DFT results

Within PBE spin-spin tensor, 3C-SiC:ClV⁺ with back Sn and strain (%) = (−2, −2, −2) is found to have a zero-field splitting D of 1606 MHz and a rhombic zero-field splitting of 68.3 MHz. NV⁻ in diamond with cap Ge at (−1.4, +0.4, +1)% strain was studied in our DFT code (PBE, 216 sites), where its zero-field splitting D equals 2232 MHz. Within VASP (HSE06), NV⁻ in 3C-SiC with side C+C and back Sn at (+2, +0.6, +1.2)% strain is found to have a zero-field splitting D of 1649 MHz, a rhombic zero-field splitting of 814 MHz and an isotropic hyperfine coupling of ¹³C at C1 of 64.8 MHz.